{"formula": "KAgAlGaS4", "sg": "I-4", "xc": "AK13", "mean electronic relative permittivity": 4.059, "long-wavelength refractive index (mean over directions)": 2.015}
{"formula": "Na3InP2", "sg": "Ibam, No. 72", "case": "-1% biaxial strain in the (001) plane", "xc": "DFT (PBEsol)", "remark": "doubtful", "mean electronic relative permittivity": 8.013, "long-wavelength refractive index (mean over directions)": 2.831}
{"formula": "Y4SiGe3O14", "sg": "Pm", "xc": "SOGGA11", "mean electronic relative permittivity": 3.290, "long-wavelength refractive index (mean over directions)": 1.814}
{"formula": "Ba2SrH3O3Br3", "sg": "R3, No. 146", "case": "-1% uniaxial strain along [11-20]", "xc": "r²SCAN+D3(BJ)", "mean electronic relative permittivity": 3.031, "long-wavelength refractive index (mean over directions)": 1.741}
{"formula": "K2SeS", "sg": "P63mc, No. 186", "xc": "DFT (PBEsol)", "remark": "doubtful", "mean electronic relative permittivity": 3.872, "long-wavelength refractive index (mean over directions)": 1.968}
{"formula": "KLaO2", "sg": "P63/mmc, No. 194", "xc": "DFT-LDA", "mean electronic relative permittivity": 3.744, "long-wavelength refractive index (mean over directions)": 1.935, "birefringence (extraordinary less ordinary index)": -0.208}
{"formula": "LiSr2AgO4", "sg": "P4/mmm", "xc": "DFT (PBEsol)", "remark": "doubtful", "mean electronic relative permittivity": 4.792, "long-wavelength refractive index (mean over directions)": 2.189}
{"formula": "InGaAl4P2As4", "sg": "Cm", "case": "+3% biaxial strain in the (100) plane, other dimensions held", "xc": "DFT (PBEsol)", "remark": "doubtful", "mean electronic relative permittivity": 10.71, "long-wavelength refractive index (mean over directions)": 3.273}
{"formula": "CsKAuCl", "sg": "R3m, No. 160", "xc": "DFT (PBEsol)", "mean electronic relative permittivity": 3.251, "long-wavelength refractive index (mean over directions)": 1.803, "birefringence (extraordinary less ordinary index)": -0.056}
{"formula": "B2PAs", "sg": "P-4m2, No. 115", "case": "at 8 GPa", "xc": "SOGGA11", "remark": "doubtful", "mean electronic relative permittivity": 9.977, "long-wavelength refractive index (mean over directions)": 3.159}
{"formula": "BaCd2O3", "sg": "Immm, No. 71", "xc": "DFT (PBEsol)", "remark": "doubtful", "mean electronic relative permittivity": 5.975, "long-wavelength refractive index (mean over directions)": 2.444}
{"formula": "KSrHgP", "sg": "F-43m, No. 216", "xc": "DFT (PBEsol)", "remark": "doubtful", "mean electronic relative permittivity": 18.04, "mean lattice thermal conductivity at 300 K [W/(m K)]": 0.602, "mean lattice thermal conductivity at 300 K with a single isotope of each element [W/(m K)]": 0.603, "long-wavelength refractive index (mean over directions)": 4.247}
{"formula": "In2Ga4AlP7", "sg": "Imm2, No. 44", "xc": "DFT (PBEsol)", "remark": "doubtful", "mean electronic relative permittivity": 10.51, "long-wavelength refractive index (mean over directions)": 3.242}
{"formula": "Sr4SbPBr2", "sg": "I-4m2, No. 119", "case": "at 1 GPa", "xc": "DFT (PBEsol)", "remark": "doubtful", "mean electronic relative permittivity": 6.972, "long-wavelength refractive index (mean over directions)": 2.640}
{"formula": "Rb2SeCl4I2", "sg": "I4/mmm, No. 139", "xc": "r²SCAN+D4", "mean electronic relative permittivity": 4.223, "long-wavelength refractive index (mean over directions)": 2.055}
{"formula": "Y2Se2S", "sg": "P-1, No. 2", "xc": "r2SCAN meta-GGA", "mean electronic relative permittivity": 5.996, "long-wavelength refractive index (mean over directions)": 2.449}
{"formula": "K2TaNbO6", "sg": "Imm2, No. 44", "case": "-2% biaxial strain in the (010) plane", "xc": "r2SCAN meta-GGA", "remark": "doubtful: the cell's symmetry or starting geometry may have kept it from a lower structure", "mean electronic relative permittivity": 5.256}
{"formula": "SrAuF5", "sg": "P-1, No. 2", "xc": "DFT (PBEsol)", "mean electronic relative permittivity": 2.405, "long-wavelength refractive index (mean over directions)": 1.551}
{"formula": "Cs3KAg2P2", "sg": "Pm", "xc": "SOGGA11", "remark": "doubtful", "mean electronic relative permittivity": 6.088, "long-wavelength refractive index (mean over directions)": 2.467}
{"formula": "chalcopyrite silver aluminum diselenide", "sg": "I-42d, No. 122", "case": "+1% uniaxial strain along [001]", "xc": "DFT (PBEsol)", "remark": "doubtful", "mean electronic relative permittivity": 7.398, "long-wavelength refractive index (mean over directions)": 2.720, "measured": "unstrained AgAlSe2 (chalcopyrite, I-42d): refractive index 2.47"}
{"formula": "HfGe2N4", "sg": "I-42d, No. 122", "xc": "r²SCAN+D3(BJ)", "mean electronic relative permittivity": 6.541, "long-wavelength refractive index (mean over directions)": 2.558, "birefringence (extraordinary less ordinary index)": -0.071}
{"formula": "MgGa2HfO6", "sg": "R3", "case": "+2.4% uniaxial strain along [11-20]", "xc": "r²SCAN+D3(BJ)-ATM", "mean electronic relative permittivity": 3.958, "long-wavelength refractive index (mean over directions)": 1.989}
{"formula": "Ba2BiI", "sg": "R-3m, No. 166", "xc": "DFT (PBEsol)", "remark": "doubtful", "mean electronic relative permittivity": 7.956, "long-wavelength refractive index (mean over directions)": 2.821}
{"formula": "BaSc2HfO6", "sg": "R3, No. 146", "xc": "r²SCAN+D3(BJ)", "mean electronic relative permittivity": 4.282, "long-wavelength refractive index (mean over directions)": 2.069, "birefringence (extraordinary less ordinary index)": -0.064}